Computed values

orthorhombic gallium aluminum phosphide GaAl2P3 [Imm2, no. 44], (010) surface plane, 17.5 Å thick film / DFT-r2SCAN / CBM depth below vacuum 4.30 eV
LiNiCdIn [F-43m] / DFT-PBEsol / N(E) within ~0.2 eV of E_F 0.384 states/eV per atom / mean Fermi speed 8.654 10⁵ m/s
orthorhombic FeCoNi intermetallic [Imm2, no. 44], (010) surface plane, 3.5 Å thick film / DFT-PBE (remark: doubtful: it includes the strain energy of another functional's geometry) / E_surf 2.37 J/m2
bismuthinite (Bi2S3) [Pnma] / DFT (LDA) / direction-averaged hole mass m_h (harmonic mean) 1.269 m_0